HSE03 gives the SSb4Sc5 (110) surface in I4/mmm, No. 139 (film thickness 11.4 Å) an average DOS within approximately ±0.2 eV of the Fermi level of 0.221 states/eV per atom.
WC gives the CuLaO3 (010) surface in Pbcm, No. 57 (film thickness 6.3 Å) (remark: doubtful: it includes the strain energy of another functional's geometry) a surface energy γ of 1.1 J m⁻².
LAK predicts that BaO32PbTa15 in R3, No. 146 has a calculated energy band gap of 0.0 eV.
hybrid DFT (HSE06) gives a titanium substitutional on hafnium (site 1 of 2) in AsC2Hf4Te in P-6m2, No. 187 (site fraction 1/16) an average DOS within approximately ±0.4 eV of the Fermi level of 0.250 states/eV per atom.
DFT (PBEsol) gives a (11-20) slab of Gadox (Gd2O2S) (film thickness 3.8 Å) a surface energy γ of 1.1 J m⁻².
DFT (r2SCAN) gives a silver substitutional on manganese in CaMnSe3Sr in Cmcm, No. 63 (site fraction 1/6) (remark: not the ground state) a length of lattice vector a of 4.197 Å, a b of 13.80 Å, a c of 11.06 Å, a ⟨dNN⟩ (dopant site, 4-fold coordination) of 2.671 Å and a volume change per atom of -0.662 %.
hybrid DFT (HSE06) predicts that a platinum substitutional on rhodium in BiF6Rh in R-3, No. 148 (site fraction 1/4) has a calculated maximum gap around the Fermi energy of 2.085 eV, a calculated E_LUMO − E_HOMO of 2.085 eV, a net spin magnetisation per cell of 1 μB and a maximum site-projected spin moment of 0.631 μB.
PET-OMat-S (machine-learned potential) gives CrIrTi2 in Fm-3m, No. 225 an E_form of -0.6 eV/atom.
DFT (PBEsol) gives the AgCr2S4 (001) surface in C2/m, No. 12 (film thickness 10.5 Å) an average distance from each atom to its closest neighbor of 2.219 Å, a slab thickness between the outermost nuclei of 9.615 Å and a shortest interatomic distance of 2.058 Å.
hybrid DFT (HSE06) gives a gallium substitutional on boron in BLiO3Sr in P2_1/c, No. 14 (site fraction 1/4) a substitution energy E_sub of 3.9 eV.
hybrid DFT (HSE06) gives AlMo2W in P4_2/mmc, No. 131 an average DOS within approximately ±0.4 eV of the Fermi level of 0.354 states/eV per atom.
r2SCAN+rVV10 predicts that the (001) surface of CaRuO3 in Pnma (10.6 Å film) has an average DOS within approximately ±0.2 eV of the Fermi level of 0.212 states/eV per atom and a spin polarization near the Fermi level of -99.65 %.
vdW-DF3-opt2 gives the GeTe (001) surface in P4/m, No. 83 (film thickness 9.9 Å) a surface energy γ of 0.5 J m⁻².
r2SCAN+rVV10 gives IrNi4Pd3Si8 in Cm, No. 8 an average DOS within approximately ±0.4 eV of the Fermi level of 0.277 states/eV per atom.
hybrid DFT (HSE06) gives Sb substituting for Bi in RbLi2BiCl6 in R-3 (1 in 4) a length of lattice vector a of 6.654 Å, a c of 23.74 Å, a ⟨dNN⟩ (dopant site, 6-fold coordination) of 2.660 Å and a volume change per atom of -0.527 %.
DFT (PBEsol) predicts that the Al3Ir2Mn (101) surface in P4/mmm, No. 123 (film thickness 11.2 Å) has a surface energy γ of 2.7 J m⁻².
DFT (LDA) predicts that a lead substitutional on antimony (next to 2 Y and 4 Zr) in Sb3Y2Zr in I4/mmm, No. 139 (site fraction 1/15) (remark: doubtful: it includes the strain energy of another functional's geometry) has a substitution energy E_sub of 0.8 eV.
DFT (r2SCAN) predicts that the (111) surface of Se in Pm-3m (6.4 Å film) has a surface energy γ of 0.7 J m⁻². In the lab, Se (P3121) shows a mean surface energy of 0.291 J/m² (sessile drop).
hybrid DFT (HSE06) gives the CrN5Nb4 (100) surface in I4/m, No. 87 (film thickness 6.9 Å) a magnetization M of 0.3 μ_B/atom.
DFT (r2SCAN) predicts that Mo substituting for Ta (site 2 of 2) in Ti3Ta2NbRu6 in P4mm (1 in 4) has a length of lattice vector a of 4.330 Å, a c of 9.585 Å, a ⟨dNN⟩ (dopant site, 8-fold coordination) of 2.759 Å and a volume change per atom of -0.597 %.
HISS gives LaCu2BiO2Te2 in P4mm a calculated maximum gap around the Fermi energy of 0.919 eV and a calculated E_LUMO − E_HOMO of 0.919 eV.
DFT (PBEsol) gives a fluorine substitutional on oxygen (2-fold site) in O2Ti in I4/m, No. 87 (site fraction 1/24) a calculated maximum gap around the Fermi energy of 1.622 eV and a calculated E_LUMO − E_HOMO of 0.000 eV. Measurements on undoped O2Ti (phase not stated) find a band gap of 3.2 eV (pure).
mBEEF predicts that Co substituting for Fe in LiFeO3 in R-3 (1 in 8) (remark: doubtful: it includes the strain energy of another functional's geometry) has a substitution energy E_sub of 1.7 eV.
hybrid DFT (HSE06) gives a gold substitutional on magnesium (14-fold site) in Ag4AlMg3 in I4/mmm, No. 139 (6.67% Au-doped) an average DOS within approximately ±0.4 eV of the Fermi level of 0.217 states/eV per atom.